Calculated properties

vdW-DF3-opt2 gives InGa<sub>4</sub>As<sub>5</sub> (space group #8) a theoretical energy gap between occupied and unoccupied states of 0.080 eV. WC predicts that Ge on the Si site in Cu<sub>2</sub>FeSiS<sub>4</sub> (space group #31) (1 in 4) has a theoretical energy gap between occupied and unoccupied states of 0.052 eV. GAM gives Pb on the Si site (site 2 of 2) in SnSiGe<sub>2</sub> (space group #115) (1 in 6) a theoretical energy gap between occupied and unoccupied states of 0.063 eV. PBEsol gives In<sub>7</sub>As<sub>3</sub>Sb<sub>4</sub> (space group #8) a theoretical energy gap between occupied and unoccupied states of 0.000 eV. r2SCAN predicts that Hf on the W site in WGa<sub>4</sub> (space group #229) (1 in 5) has a theoretical energy gap between occupied and unoccupied states of 0.000 eV. LDA predicts that a neutral Zn vacancy (site 1 of 6) in CdZn6Te7 (space group R3m) (42-atom cell) has a theoretical energy gap between occupied and unoccupied states of 0.000 eV. PBEsol predicts that neutral Te on the Ge site in AgCuHgGeTe<sub>4</sub> (space group #82) (32-atom cell) has a theoretical energy gap between occupied and unoccupied states of 0.000 eV. HSE06 gives Cs on the Rb site in cubic perovskite RbUO<sub>3</sub> (1 in 7) a theoretical energy gap between occupied and unoccupied states of 3.398 eV, a total spin moment per cell of 7 μ_B and a highest spin moment of any atom of 0.882 μ_B. HSE06 predicts that In8P5Sb3 (space group P1) has a theoretical energy gap between occupied and unoccupied states of 0.023 eV. HSE06 predicts that a neutral missing Ta atom in a sheet of Ta<sub>3</sub>CSe<sub>3</sub> (28-atom cell) has a theoretical energy gap between occupied and unoccupied states of 0.000 eV. BEEF-vdW gives a neutral missing Ta atom (site 1 of 2) in Ta<sub>3</sub>Nb<sub>5</sub>P<sub>8</sub> (space group #38) (32-atom cell) a theoretical energy gap between occupied and unoccupied states of 0.000 eV. N12 gives a neutral missing Ge atom (site 9 of 11) in SnGe<sub>15</sub> (space group #38) (32-atom cell) a theoretical energy gap between occupied and unoccupied states of 0.000 eV. PBEsol predicts that C on the N site in Ta<sub>3</sub>Zn<sub>2</sub>N (space group #213) (1 in 4) has a theoretical energy gap between occupied and unoccupied states of 0.000 eV. r2SCAN predicts that a neutral missing As atom (site 5 of 7) in In<sub>6</sub>Ga<sub>2</sub>As<sub>7</sub>Sb (space group #8) (48-atom cell) has a theoretical energy gap between occupied and unoccupied states of 0.000 eV. HISS gives a neutral Sn vacancy in Ca2SnS4 (space group Pbam) (28-atom cell) a theoretical energy gap between occupied and unoccupied states of 0.372 eV, a total spin moment per cell of 4 μ_B and a highest spin moment of any atom of 0.713 μ_B. rev-vdW-DF2 gives Ba<sub>3</sub>SiI<sub>2</sub> (space group #70) a theoretical energy gap between occupied and unoccupied states of 0.163 eV. PBEsol gives a neutral Ga vacancy (site 2 of 3) in In4Ga3Sb7 (space group Imm2) (28-atom cell) a theoretical energy gap between occupied and unoccupied states of 0.000 eV. SG4 gives a neutral missing S atom (site 1 of 6) in Hg<sub>4</sub>S<sub>3</sub>Se (space group #156) (48-atom cell) a theoretical energy gap between occupied and unoccupied states of 0.025 eV. r2SCAN+D4 gives P on the Te site (site 2 of 4) in AsTe<sub>2</sub> (space group #4) (1 in 24) a theoretical energy gap between occupied and unoccupied states of 0.000 eV. DD-r2SCANH gives the neutral Sc self-interstitial in ScGaAlN<sub>3</sub> (space group #36) (24-atom cell) a theoretical energy gap between occupied and unoccupied states of 1.332 eV, a total spin moment per cell of 1 μ_B and a highest spin moment of any atom of 0.062 μ_B. optB88-vdW predicts that Sn on the As site in AsP<sub>3</sub> (space group #8) (1 in 12) has a theoretical energy gap between occupied and unoccupied states of 0.000 eV. HSE06+D3(BJ) gives Ga on the Sn site in SnSSe (space group #186) (1 in 8) a theoretical energy gap between occupied and unoccupied states of 0.000 eV. vdW-DF-C09 gives P on the O site (site 4 of 4) in LiInW<sub>2</sub>O<sub>8</sub> (space group #15) (1 in 32) a theoretical energy gap between occupied and unoccupied states of 0.657 eV. vdW-DF-C09 gives a neutral missing O atom in CsRb<sub>2</sub>IrO<sub>4</sub> (space group #119) (32-atom cell) (remark: doubtful: the moment doesn't fit the electron count, so bands are partly filled on this k-mesh) a theoretical energy gap between occupied and unoccupied states of 0.000 eV.